Calculated properties

Task: estimate the harmonic transition-state theory on RPBE//rev-vdW-DF2 result for the reaction SiHCl3* → SiHCl2* + Cl* on Si-terminated TaSi2(10-12) precovered with 6.5 I per nm² (1.53 nm² cell) (remark: the surface itself rearranges; an adsorbed state may be short-lived; the layer rearranges into a higher form than its reference, and a lower one may exist; the search may have missed a lower arrangement of the layer; the reactant is unbound in this method, so this means little).
Answer: log10 k_fwd (s⁻¹) at 200 °C -29.1, log10 k_fwd (s⁻¹) at 300 °C -22.0 and log10 k_fwd (s⁻¹) at 400 °C -17.0

Task: estimate the RPBE result for an As dangling bond (backed by one As, one Ga and one In) near the interface of Al2O3 on As-terminated In0.5Ga0.5As(001) (1.3 Å into the In0.5Ga0.5As from interface 1, the upper As-terminated (001) face of In0.5Ga0.5As against Al2O3, total charge 0, reaction: among the atoms of As-H + HCl, a step that breaks As-H and As-H and forms H-H) (remark: one path at one site in one model; a more direct path may be much lower; not checked against measurements).
Answer: forward activation energy 1.65 eV and reverse barrier 1.07 eV

Q: What does DD-r²SCAN give for a defect pair of a substitutional P impurity at the Ge site and a substitutional N impurity at the O site in alpha-quartz GeO2 (space group P3121, No. 152) (in its lowest form at each charge) (remark: the pair may not be bound; the supercell may bias an open shell's anisotropy; not checked against measurements)?
A: The linear strain dependence of the formation energy under in-plane biaxial tension on (001), defect charge +1, Fermi level pinned at the valence band edge is 27 meV/%, the strain sensitivity of the defect formation energy under [100] uniaxial tensile stress, signed minimum over orientations (q = +1, Fermi level at VBM) is -1 meV/% and the strain coefficient of the formation energy (tension positive) for uniaxial loading along [100] with free lateral relaxation, most positive over orientations, charge +1, Fermi level at E_V is 24 meV/%.

Q: What does RPBE ΔSCF on r²SCAN+rVV10 geometries give for a C atom (bonded to 3 H and N; one of 2 alike) of intact adsorbed SiH3(NMe2) on bare Cu(111) (coverage 1.14 per nm²) (remark: not checked against measurements)?
A: The core-level C 1s binding-energy shift (relative to C bonded to 3 H and N in gaseous SiH3(NMe2), after adding the adsorbate-free surface's work function) is -1.18 eV.

Task: estimate the HSE result for a defect pair of the C vacancy and a substitutional Sc impurity at the Si site in 4H-CSi (4H polytype, charge 0, spin 1/2, on the hexagonal site of C and the quasi-cubic site of Si, about Cs symmetry, nucleus: Si with 4 C at 1.88 to 1.91 Å, 3.0 Å from the atom with the most spin) (remark: the isotropic part lacks core polarization).
Answer: isotropic part of the ²⁹Si hyperfine tensor -30.6 MHz and b(²⁹Si) (A∥ = a + 2b) -3.46 MHz

Task: estimate the rev-vdW-DF2 result for splitting of surface-bound RhO(acac) into RhO* and acac* at Rh(100) (acac: acetylacetonate).
Answer: rhodium-oxygen distance in the activated complex (bond being broken) 2.83 Å, TS imaginary mode frequency with a frozen slab (absolute value) 57 1/cm, transition-state net Bader charge of the adsorbate -1.28 e and change in forward activation energy on including zero-point energy -0.04 eV

Q: What does r²SCAN+rVV10 give for the band of the antisymmetric C-H stretch of CH3 bonded to N (the higher in wavenumber of 2 such; 6 modes per cell) at the reacting site after the step Zr-O-H* + Hf(NMe2)4 → Zr-O-Hf(NMe2)3* + HNMe2 (earlier: ZrCl4 binds at O-H and loses Cl as HCl, then H2O replaces the grafted group's Cl with OH, releasing HCl (three times)) on Q³ α-cristobalite SiO2(101) surface (4.9 SiOH nm⁻²) (1.6 nm² cell) (remark: the product may have lower forms)?
A: The mean bond distance of the stretching bonds is 1.095 Å and the longitudinal interatomic force constant (Cartesian IFC) of the bond is 29.2 eV/Å².

Q: What does r²SCAN give for Y on Zr's site next to Y on Zr's site in monoclinic ZrO2 (space group P21/c) (charge 0)?
A: The mean net Bader charge of 2 oxygen atoms located 3.1 Å from the center of the defect (algebraically lower of 2 site types there) is -1.35 e, the partial charge q from Bader analysis of one O atom 3.1 Å away from the defect center, the higher in signed value of 2 types there is -0.75 e, the Bader charge on a single O atom at 3.2 Å from the defect centre is -1.32 e, the Bader charge on a single O atom at 3.9 Å from the defect centre is -1.36 e, the Bader charge on a single O atom at 4.0 Å from the defect centre is -1.36 e and the Bader charge on a single Zr atom at 4.2 Å from the defect centre is 2.66 e.

Task: estimate the ωB97M-V//r²SCAN+rVV10 result for the reaction Zn* + 2 F* + N2H4(g) → Zn vacancy + ZnF2(N2H4)(g) at a top Zn atom (originally bonded to 5 F) on ZnF2(110) facet (1.65 nm² cell) (remark: not checked against measurements).
Answer: total reaction energy per atom removed 2.81 eV

Task: estimate the HISS result for an O vacancy with 2 N replacing 2 neighboring O near the a-SiO2/a-InGaZnO4 interface (model 2) (2.3 Å into the amorphous InGaZnO4 from interface 1) (remark: one site in one model; the glass itself may hold the carrier; involves a charge at which two N have bonded as N2 or its anion; the defect moves or rebonds away from this site; an unsure charge correction; its depth differs with its charge; the same calculation in HSE06 missed its lab check).
Answer: E(+6/+5) − E_V, with E_V of amorphous InGaZnO4 2.92 eV

Task: estimate the optB86b-vdW on r²SCAN geometries result for a substitutional Pt impurity at the Nb site in trigonal NNb2 (space group P-31m, No. 162) (rich limits set by the pure elements or spontaneous vacancies, ignoring other compounds) (remark: not checked against measurements).
Answer: solution energy of Pt under Nb-rich conditions, relative to bulk Pt 2.39 eV and solution energy of Pt under N-rich conditions, relative to bulk Pt 0.82 eV

Task: estimate the DD-r²SCAN result for a defect pair of a substitutional Al impurity at the Zn site and a substitutional Ag impurity at the Zn site in zinc-blende SZn (space group F-43m, No. 216) (in its lowest form at each charge) (remark: not checked against measurements).
Answer: Ω_rel at q = 0 7.6 Å3, min. slope of formation energy vs. (001) biaxial tensile strain across orientational variants of the defect, charge 0 -34 meV/%, max. slope of formation energy vs. (001) biaxial tensile strain across orientational variants of the defect, charge 0 -28 meV/%, rate of change of the formation energy with uniaxial-stress tensile strain along [110], q = 0, lowest value over orientations -19 meV/% and strain derivative of the defect formation energy for uniaxial stress along [110] (tensile strain positive), charge state 0, maximum over defect orientations -13 meV/%

Q: What does DFT-LDA give for K-site-substituted KTaO3 in the perovskite structure (2 Na per 8 f.u.) (one quasi-random cell, stress-free) (remark: not checked against measurements)?
A: The formation energy relative to 0.75 perovskite KTaO3 + 0.25 perovskite NaTaO3 is 40.5 meV per formula unit.

Task: estimate the r²SCAN-D4//ωB97X-D3(BJ) result for the gas-phase protolysis WCl6 + HBr → WBrCl5 + HCl (remark: the same calculation in ωB97M-V missed its lab check on transition metals' reaction enthalpies).
Answer: enthalpy change of the reaction at 298 K 1.9 kJ mol⁻¹

Q: What does r²SCAN give for an O atom (bonded to 4 In; 3.64 Å from the defect) at an O vacancy (charge +2; the missing O was bonded to 2 In and 2 Zn; nearest metals In at 2.0 Å, In at 2.2 Å, Zn at 2.6 Å, Zn at 2.9 Å and Zn at 3.1 Å) in amorphous In-Ga-Zn oxide (In:Ga:Zn = 3:1:1) (remark: not checked against measurements; a learned potential made the glass; includes a lasting rearrangement of the glass; without the cell's charged background, about 0.2 eV higher per unit of positive charge; with the core hole its sign may differ)?
A: The ΔE_B(O 1s, initial state) with respect to the pristine-film O average is 0.33 eV and the initial-state O 1s core-level binding energy shift relative to the same atom in the defect-free structure is -0.09 eV.

Q: What does r²SCAN give for ordered Pb-for-Mo substitution (1 per 16 Mo sites) in Mo (space group Im-3m, No. 229) (neutral Mo15Pb cell of symmetry Pm-3m) (remark: good to about 1 Å³)?
A: The misfit volume per Pb solute atom with respect to the pure host is 6.6 Å3.

Task: estimate the ωB97M-V/SMD//B3LYP-D4 result for the oxidative attack of HO2⁻ on the Si–Si bond of the Si(SiH3)(OH)2–SiH3 cluster model of Si in water (4 further explicit waters, etchant at 1 mol/L, multistep oxidation) (remark: this method missed its lab check; the change with temperature is unreliable).
Answer: Gibbs energy of activation at 80 °C taken as the largest increase from the reactants or any preceding minimum 29.4 kJ mol⁻¹ and log10 of the per-bond transition state theory rate in s⁻¹ at 80 °C in 1 M etchant 8.5

Q: What does B2GP-PLYP-D3(BJ)//ωB97X-D3(BJ) give for gaseous SeH(hmds) (name: (bis(trimethylsilyl)amido)hydridoselenium) (remark: not checked against measurements)?
A: The vertical ionization energy is 8.56 eV, the first adiabatic ionization energy is 7.30 eV, the adiabatic EA is 0.81 eV and the anion VDE is 2.89 eV.

Task: estimate the r²SCAN ΔSCF on r²SCAN+rVV10 geometries result for a surface W atom (bonded to H and 10 W, and to N of the adsorbate; 0.1 Å above the adsorbate-free surface's top heavy atom) beside the adsorbed product of the step N2H4 → NHNH2* + H* (N2H4 dissociates at a bond to H) on pristine tungsten (110) substrate (coverage 0.88 per nm²) (remark: its lab check passed, but had no case like this; the product may have lower forms).
Answer: E_B(W 4f7/2) (E_F = 0, calibrated to one experimental line) 31.35 eV, XPS chemical shift of W 4f7/2 from the substrate component -0.04 eV, initial-state contribution to the W 4f7/2 core-level shift relative to the substrate peak 0.09 eV and ΔBE_final(W 4f7/2) vs. substrate peak -0.13 eV

Q: What does harmonic transition-state theory on optB88-vdW//rev-vdW-DF2 give for the reaction NH3* + Cl* → NH2* + HCl* on Ir(111) precovered with 7.8 Cl per nm² (1.03 nm² cell) (remark: the same calculation in rev-vdW-DF2 missed its lab check on clean surfaces' barriers; the layer rearranges into a higher form than its reference, and a lower one may exist; the barrier may be too high, as the path starts above the reactants' lowest state; the search may have missed a lower arrangement of the layer)?
A: The log10 of the forward reaction rate per site in s⁻¹ at unit coverages and 200 °C is -2.0, the log10 of the forward reaction rate per site in s⁻¹ at unit coverages and 300 °C is 1.1, the log10 of the forward reaction rate per site in s⁻¹ at unit coverages and 400 °C is 3.3 and the log10 of the reverse rate coefficient in s⁻¹ per surface site at 300 °C, for unit coverages of the reacting species is 11.8.

Task: estimate the PBE0-D3(BJ)//ωB97X-D3(BJ) result for the gas-phase adduct of MoI4 with Si2H6 preceding the silylation step that forms Mo(SiH3)I3 and SiH3I (triplet) (remark: not checked against measurements).
Answer: enthalpy change from the free reactants at 298 K -13.3 kJ mol⁻¹

Task: estimate the HSE06 ΔSCF on r²SCAN+rVV10 geometries result for a Sb atom (in C4H12N2Sb; bonded to 2 N, and to Si of the surface) of the adsorbed product of the step Si-H* + Sb(NMe2)3 → Si-Sb(NMe2)2* + HNMe2 on H–Si(100)(2×1) with one Si–H bond per dimer atom (coverage 0.85 per nm²) (remark: its lab check passed, but had no case like this; its calibration, in a metal, may not carry over; the product may have lower forms; less sure, as electrons probably drifted into a level that the hole pulls down).
Answer: Sb 3d5/2 BE (vs. E_vac of the adsorbate-free surface, one-point calibration to experiment) 533.35 eV

Q: What does CCSD(T)//ωB97X-D3(BJ) give for the gas-phase dissociation SnMe3(iPr) → SnMe3 + iPr (remark: not checked against measurements)?
A: The bond dissociation energy D_0 is 2.74 eV.

Q: What does PBEsol ΔSCF on r²SCAN+rVV10 geometries give for a surface Al atom (bonded to F and 3 N; 1.7 Å below the adsorbate-free surface's top heavy atom) beside intact adsorbed GaMe3 on (0001)-oriented AlN with three-quarters of a monolayer of fluorine atoms, referenced to the topmost aluminum layer (coverage 1.00 per nm²) (remark: its lab check passed, but had no case like this; the slab has an unscreened polarization field; the slab's own field lowers the top's lines by roughly 0.55 eV against the substrate's; its calibration, in a metal, may not carry over; at best metastable, as a reacted form is lower; a bond of the surface opens)?
A: The Al 2p3/2 BE (vs. E_vac of the adsorbate-free surface, one-point calibration to experiment) is 79.44 eV.